Crystal; Symmetry; Method; Calculated bandgap energy [eV]; observed
rutile germanium oxide; -; MS2; 1.47; band gap 4.68 eV (rutile)
AlBN2; Amm2; PBE0@PBE; 4.86; -